Computed values

HSE06 on r2SCAN geometries predicts that an O atom (neighbours Ga at 1.81 Å (which has 4 O), In at 2.07 Å (5 O), In at 2.14 Å (4 O); 4.47 Å from the defect) at an O vacancy holding one H (charge 0; as H on metal; the missing O was bonded to 2 In and 1 Zn; nearest metals In at 2.0 Å, Zn at 2.1 Å, In at 2.6 Å, Ga at 3.2 Å and Ga at 3.3 Å) in amorphous InGaZnO4 (cooled at 270 K/ps) (remark: not checked against measurements; a learned potential made the glass; it may ionize in a larger cell; this form is never the stable one in HSE06) has an oxygen-17 isotropic hyperfine coupling (HFC) of -71.5 MHz, a smallest-magnitude principal component of the oxygen-17 hyperfine interaction of -64.1 MHz, a principal ¹⁷O hyperfine coupling constant of intermediate magnitude of -64.4 MHz and a largest-magnitude principal component of the oxygen-17 hyperfine interaction of -86.0 MHz.
HSE06-D3(BJ)//r2SCAN+rVV10 gives the reaction N-WF3(NH2)2* + NH3 → N-WF2(NH2)3* + HF (co-reactant's ligand exchange; following N-H* + WF6 → N-WF5* + HF and then N-WF5* + NH3 → N-WF4(NH2)* + HF and then N-WF4(NH2)* + NH3 → N-WF3(NH2)2* + HF; the grafted W is bonded to one N of the surface; one surface proton has also moved) on β-Si3N4(0001) slab with 6.0 NH2 and 6.0 NH surface sites per nm² (slab area 1.50 nm² per cell) a calculated gap between the highest occupied and lowest unoccupied levels of the unreacted thin slab (surface states included) of 4.23 eV, a position of the slab's highest filled level on the vacuum scale prior to the reaction step of -6.25 eV, a lowest unoccupied eigenvalue of the slab prior to the step (E_vac = 0) of -2.02 eV, a calculated HOMO–LUMO gap of the thin slab after reaction (including surface states, any gaseous by-product removed) of 4.33 eV, a post-reaction HOMO level of the slab relative to E_vac (any gaseous by-product removed) of -6.33 eV and a position of the reacted slab's lowest empty electronic state relative to E_vac after release of any product gas of -1.99 eV.
HSE06 hybrid DFT gives the lanthanum–carbon complex (La_Hf–C_O) in monoclinic HfO2 (energetically preferred configuration in each charge state) (remark: the supercell may bias an open shell's anisotropy; not checked against measurements) a formation energy change ΔE_form at the VBM for defect charge -2 and a -1.5% hydrostatic change in cell volume of 413 meV, a formation energy change ΔE_form at the VBM for defect charge -2 and a +1.5% hydrostatic change in cell volume of -400 meV, a formation energy at -2% (001) biaxial strain relative to the unstrained crystal, charge state -2, Fermi level at the valence band maximum of 863 meV, a formation energy at +2% (001) biaxial strain relative to the unstrained crystal, charge state -2, Fermi level at the valence band maximum of -804 meV, a formation energy relative to the unstrained crystal at -1% strain under [100] uniaxial stress, charge -2, Fermi energy at the valence band edge of 184 meV and a formation energy relative to the unstrained crystal at +1% strain under [100] uniaxial stress, charge -2, Fermi energy at the valence band edge of -189 meV.
r2SCAN meta-GGA gives a rhodium-for-hafnium substitution in ZrHfO4 (Pc) (net magnetization 1 μB (q = -4), 0 μB (q = -5), metastable geometry for q = -5) (remark: it has rearranged away from the named sites; one charge is never the lowest (negative U); such barriers missed their lab check, and real ones can be far lower) a classical activation energy for electron capture at charge -4, from the CC diagram of 0.15 eV and an Eb (Marcus), electron capture, q = -4 of 0.15 eV.
r2SCAN meta-GGA gives an O atom (bonded to 1 In, 1 Ga and 2 Zn; 2.72 Å from the defect) at an O vacancy holding one H (charge -1; as H on metal; the missing O was bonded to 1 Ga and 2 Zn; nearest metals Ga at 1.6 Å, Zn at 1.7 Å, Zn at 2.3 Å, Zn at 3.1 Å and Zn at 3.2 Å) in non-crystalline In–Ga–Zn oxide with [In]:[Ga]:[Zn] = 1:1:4 (remark: not checked against measurements; a learned potential made the glass; metals trap two of the electrons, and in HSE06 such forms are almost never as stable as charge +1; without the cell's charged background, about 0.2 eV higher per unit of positive charge; with the core hole its sign may differ) a ΔEB(O 1s, initial state) with respect to the pristine-film O average of -0.02 eV and an O 1s BE shift (initial state only, same atom, defective minus pristine) of 0.07 eV.
HSE06 hybrid DFT gives the fluorine-on-oxygen substitutional defect in amorphous indium-gallium-zinc oxide (In:Ga:Zn molar ratio of 5:1:6) (on a fourfold-coordinated O site with In neighbors at 1.99, 2.19, 2.20 and 2.24 Å in the defect-free host) (remark: a learned potential made the glass; not checked against measurements; one site in one model) a Fermi level, counted upwards from the conduction band minimum, at which the ion takes two electrons and parts into a neutral O vacancy and a distant ion (charge +1) of 0.10 eV.
binary-encounter-Bethe (BEB) theory on G0W0 levels//ωB97X-D3(BJ) predicts that gaseous Sn(OEt) (name: ethoxotin) (remark: this method missed its lab check) has a total electron-impact ionization cross section at the peak of 12.4 Å².
r2SCAN+rVV10 predicts that one HF molecule in vitreous GeS2 (at one cell's lowest site, centred 3.04 Å from the nearest atom of the undisturbed glass, closest contacts H to S 2.14 Å and F to S 3.04 Å) (remark: not checked against measurements; a learned potential made the glass) has a gas insertion energy E_ins (w.r.t. the free gas, negative for binding) of -0.50 eV and a zero-point energy (ZPE) contribution to the energy of solution of 0.05 eV.
HSE06-D3(BJ)//r2SCAN+rVV10 gives the etch step F(g) → F (on its neighbour Si), with the surface's Si-Si parted (the first reaction of F• near the Ge-Si back bond of (*Si)2(*SiF)GeF; Ge in place of the reacting Si atom) on dimer-reconstructed Si(100)-(2×1) surface with each dimer atom capped by one F (1.18 nm^2 surface supercell) (remark: not checked against measurements) an energy change from the separated reactants to the product of -3.18 eV.
TASK on r2SCAN geometries predicts that GaSb (space group F-43m) doped with 2.7×10²⁰ cm⁻³ Te occupying 1.56% of the Sb sublattice (non-SOC calculation, ordered array of charge-neutral dopants, undoped r2SCAN+rVV10 cell parameters) (remark: not checked against measurements) has a ratio of doped to pristine band group velocity at the Fermi level, with supercell folding corrected for of 0.97, a retained spectral weight (unfolded band, Fermi surface) of 98 %, a site-projected band weight on Te (Fermi surface) of 2.7 % and a contribution of the replaced host atom to the band at the Fermi surface before doping of 0.8 %.
ωB97M-V/SMD//B3LYP-D4 gives the aqueous cleavage of the Ge-H bond of GeH3-H by F⁻ with NH4⁺ (3 extra explicit H2O, [preassociated etchant] = 1 M, direct route, no adduct) (remark: this method missed its lab check; ωB97M-V's barriers for Ge and SiGe are far above those from measured etch rates) a gas-phase electronic contribution to the activation free energy at 25 °C of 61.3 kJ/mol, a continuum solvation contribution to the Gibbs energy of activation at 25 °C of 49.2 kJ/mol, a zero-point correction to the Gibbs free energy barrier at 25 °C of -3.0 kJ/mol, a thermal enthalpy term in the activation free energy at 25 °C of 0.6 kJ/mol and a −TΔ‡S (25 °C) of 40.6 kJ/mol.
r2SCAN on HSE06 geometries predicts that Ge on C's site next to Mg on C's site in C (Fd-3m) (charge -1, spin 1/2, about Cs symmetry, nucleus: C with 2 C at 1.44 Å, 1 Mg at 1.81 Å and 1 Ge at 2.01 Å, with the most spin) has a net unpaired spin inside the atomic Voronoi polyhedron of 0.404 electrons.
HSE06 hybrid DFT predicts that the vacancy–aluminum complex (V_O–Al_Si) in α-quartz SiO2 (P3221) (net magnetization 0 μB (q = +1), 1 μB (q = 0), metastable geometry for q = 0) (remark: one charge is never the lowest (negative U); such values missed their lab check) has a lattice relaxation energy in charge state +1, starting from the relaxed structure of charge state 0 of 1.79 eV.
ωB97M-V/SMD//B3LYP-D4 gives H3O⁺-assisted cleavage of the In–O bond by HF in water for the In(OH)2(H2O)-OIn(OH)2(H2O) cluster model of In2O3 (explicit solvation by 3 extra waters, 1 molar etchant in preassociated form, bond from metal to entering group formed first) (remark: this method missed its lab check; a structure keeps a stray imaginary mode; the metal has fewer neighbors than in many solids, so may react far more easily than its film; the metal may hold too few waters; ωB97M-V's barriers on metals are below measured ones; forms with a further bridge, which can be much lower, were left out) a gas-phase electronic contribution to the activation free energy at 25 °C of 97.6 kJ/mol, a continuum solvation contribution to the Gibbs energy of activation at 25 °C of -37.4 kJ/mol, a zero-point correction to the Gibbs free energy barrier at 25 °C of -10.2 kJ/mol, a thermal enthalpy term in the activation free energy at 25 °C of -2.8 kJ/mol and a −TΔ‡S (25 °C) of 3.9 kJ/mol.
PBEsol on rescaled r2SCAN geometries predicts that migration of the iodine interstitial in Mo (Im-3m) (remark: not checked against measurements; the small cell strains the interstitial, raising its energy; the small cell strains the saddle, raising its energy) has a migration barrier for 3D diffusion without ZPE correction of 0.58 eV and a 3D diffusion barrier with r2SCAN zero-point correction of 0.57 eV.
HSE06 hybrid DFT gives W on Ga's site with added H near the interface of amorphous Al2O3 on β-Ga2O3(-201) (0.3 Å into β-Ga2O3 from interface 1) (remark: one site in one model; the passivant doesn't stay bonded at the defect; this method missed its lab check) an isotropic 183W hyperfine splitting constant of the atom bearing the most spin density, in the +2 charge state of -63.8 MHz.